Y4Co4Si3Ge (space group I4mm, tetragonal) by DFT-r2SCAN (remark: doubtful: the cells may be in different spin or electronic states, so their differences needn't come from the stated change) -> mixing energy relative to YCoSi and YCoGe in the P4/nmm structure 5.864 meV per atom